Calculated properties

At the DD-PBE0 on HSE06 geometries level, Ge on Y's site next to N on O's site in cubic Y2O3 (space group Ia-3) (charge +1, spin 1/2, on the Y site with 6 O at a mean 2.28 Å, about C1 symmetry, nucleus: O with 3 Y at 2.18 to 2.22 Å, 2.75 Å from the atom with the most spin) shows an a_iso(¹⁷O) of -18.6 MHz, a ¹⁷O anisotropic hfi parameter (A∥ − a)/2 of -11.9 MHz, a ¹⁷O quadrupole coupling constant of -1.06 MHz and a net spin within the atom's Voronoi cell of 0.070 electrons.
At the DD-PBE0 on HSE06 geometries level, a rhodium-for-aluminum substitution in α-Al₂O₃ (space group R3̄c) (charge -1, spin 1/2, about C1 symmetry, nucleus: Rh with 6 O at 2.03 to 2.21 Å, part of the defect and with the most spin) (remark: transition-metal guests' couplings missed their lab check; the orbital term is left out, and may be large) shows an isotropic ¹⁰³Rh hyperfine coupling a of 57.9 MHz and an anisotropic ¹⁰³Rh hyperfine constant b (A∥ = a + 2b) of -27.3 MHz.
According to r2SCAN meta-GGA, an unsupported (111) film with a thickness of 3.08 nm, made of cubic Rh (space group Fm3̄m) (14 atomic planes, ordered array of 8 O adatoms per nm² on the upper surface, at 300 K, current flow in the [12̄1] direction) (remark: not checked against measurements) has a ballistic conductance divided by width (G_b/W) of 62.0 G₀/nm, a conductance per unit cross-section in the ballistic limit of 1.56 ×10¹⁵ S/m², a specific ballistic conductance (G/A) divided by its bulk value of 0.677 and a conductivity relative to bulk at the same constant relaxation time of 0.512.
At the r2SCAN meta-GGA level, the Mn_Cu-O_i pair in cubic Cu (space group Fm3̄m) (supercell with 108 lattice sites) (remark: not checked against measurements) shows an E_bind for the most energetically favourable geometry found (positive if bound) of 0.478 eV.
At the HSE06 hybrid DFT level, a titanium-for-zinc substitution in zinc-blende ZnTe (lowest-energy structure taken separately for each charge) (remark: not checked against measurements) shows a donor level (+/0) above E_v of 0.65 eV, a pressure coefficient of ε(+1/0) − E_V of -9 meV/GPa and a rate of change with pressure of E_C − E_T for the (+1/0) level of 118 meV/GPa.
According to r2SCAN+rVV10, Rh adatom at a close-packed Ni(100) step has an E_step − E_terrace (adatom at the lower step edge) of -0.375 eV.
At the HSE06-D3(BJ) on r2SCAN+rVV10 geometries level, one Br atom on free-standing monolayer 1H-WSe2 with two Se vacancies, one in each face and as close as they can be (where it lands) shows a net spin magnetisation of 1 Bohr magnetons, a largest antiparallel local magnetic moment (magnitude, within the PAW sphere) of 0.08 Bohr magnetons, a largest absolute atomic moment inside the PAW augmentation sphere of 0.48 Bohr magnetons and a theoretical band gap at Γ for a periodic sheet of 79 atoms of 1.06 eV.
At the r2SCAN+rVV10 level, the reaction Si-C + HBr → Si-Br + H-C of one molecule with one Si-C bond in amorphous SiOCN with 11 at.% H (Si₄₀O₄₀N₁₈C₁₀H₁₄ model) (product configuration for scission of one 1.84 Å bond selected as typical, originally with 1 O and 3 C on the attacked Si and 2 H and 2 Si on the outgoing C, whose other bonds lay at 105°, 109° and 114° to it) (remark: the glass is a bond-switching model) shows a QTAIM charge of the attacked Si center of 2.78 e, a Bader charge q(C) of the leaving atom of -0.72 e, a partial charge (Bader) on the molecule's Br of -0.67 e and a Bader charge of the transferred hydrogen of 0.06 e.
According to rev-vdW-DF2//r2SCAN+rVV10, the etch step (*O)3SiF + HF(g) + NH3(g) → (*O)2SiF2 + *OH + NH3(g) (HF breaking the Si-O back bond, with NH3 as the proton's relay) on a-SiO₂, surface OH number density = 4.1 per nm² (bonded neighbors of one Si in the initial state: F (1.59 Å), O (1.60 Å), O (1.63 Å), O (1.63 Å), lateral cell area 1.45 nm²) (remark: not checked against measurements; a better way to the gas may need less; one patch of a glass that a learned potential made; one site of one small amorphous model; the reference surface relaxed to a lower form; the surface is metastable, as it has a lower form) has a ΔE_des of the gaseous product of 0.74 eV.
At the HSE06 hybrid DFT level, a complex of a substitutional aluminum impurity and interstitial silicon in diamond cubic Si (space group Fd3̄m) (overall spin moment 1 μB when the defect charge is +2, 0 μB when it is +1) (remark: it has rearranged away from the named sites; such barriers missed their lab check, and real ones can be far lower) shows a classical hole trapping barrier from configuration-coordinate potential energy curves, defect charge +1 before capture of 0.69 eV and a Marcus-theory energy barrier to hole capture, initial charge +1 of 0.82 eV.
At the r2SCAN+rVV10 level, the reaction B-O + HCl → B-Cl + H-O of one molecule with one B-O bond in borosilicate glass with an atomic ratio B:Si = 4:15 (modeled as Si₃₀B₈O₇₂) (molecule still unreacted next to one typical bond of 1.36 Å, first shell of 3 O around the attacked B and 1 B + 1 Si around the departing O, whose bond angle is 149°) (remark: the glass is a bond-switching model) shows a r(B_attacked–O_leaving) of 1.36 Å, a B–Cl distance (attacked atom to the molecule's Cl) of 3.30 Å, a distance between the attacking molecule's chlorine and the transferring hydrogen of 1.29 Å and an interatomic distance between the departing O and the migrating H of 3.80 Å.
According to optB86b-vdW on r2SCAN geometries, niobium interstitial migration in cubic HfN (space group Fm3̄m) (remark: not checked against measurements) has an activation energy for migration in three dimensions of 1.46 eV and a highest saddle-point energy along the Nb diffusion path relative to bulk Nb of 12.52 eV.
According to r2SCAN meta-GGA, a carbon-for-selenium substitution in cubic ordered Mg₀.₁₂₅Zn₀.₈₇₅Se (space group F4̄3m) (ordered alloy, 16e site, first shell of 3 Zn and 1 Mg atoms, mean neighbour distance 2.47 Å) has a nearest-neighbour distance d_NN of C (neighbour: Zn), charge -2 of 1.94 Å and a C displacement from the ideal lattice site, charge state -2 of 0.09 Å.
At the PBEsol on HSE06 geometries level, a complex of a nitrogen-for-oxygen substitution and a zinc-for-gallium substitution in monoclinic Ga₂O₃ (charge +2, spin 1, on the Ga site with 4 O at a mean 1.84 Å and the O site with 3 Ga at a mean 1.91 Å, about C1 symmetry, nucleus: O with 3 Ga at 1.85 to 1.94 Å, 2.68 Å from the atom with the most spin) (remark: the ground state is unsure) shows an a_iso(¹⁷O) of -4.39 MHz, a ¹⁷O anisotropic hfi parameter (A∥ − a)/2 of -2.90 MHz, a ¹⁷O quadrupole coupling constant of 5.47 MHz and a net spin within the atom's Voronoi cell of 0.036 electrons.
At the binary-encounter-Bethe (BEB) theory on G0W0 levels//ωB97X-D3(BJ) level, gaseous GaCl3(NHMe2) (name: trichloro(dimethylamine)gallium) (remark: not checked against measurements) shows a total electron-impact ionization cross section at 12 eV of 0.408 Å², a total electron-impact ionization cross section at 15 eV of 2.88 Å², a total electron-impact ionization cross section at 20 eV of 7.69 Å², a total electron-impact ionization cross section at 30 eV of 14.4 Å², a total electron-impact ionization cross section at 50 eV of 19.8 Å² and a total electron-impact ionization cross section at 70 eV of 20.9 Å².
At the LAK on r2SCAN geometries level, an O atom (bonded to 3 In; 2.55 Å from the defect) at an O vacancy with one H 2.3 Å away (charge -1; as H on metal; the missing O was bonded to 4 In; the metals nearest to the vacant site are Ga at 1.6 Å, In at 2.2 Å, In at 2.3 Å, In at 2.6 Å and In at 3.7 Å) in amorphous ternary oxide containing indium and gallium in a mole ratio of 3 to 1 (remark: such values missed their lab check; a learned potential made the glass; it may ionize in a larger cell; metals trap two of the electrons, and in HSE06 such forms are almost never as stable as charge +1) shows a ¹⁷O NMR quadrupolar coupling parameter C_Q of 4.45 MHz.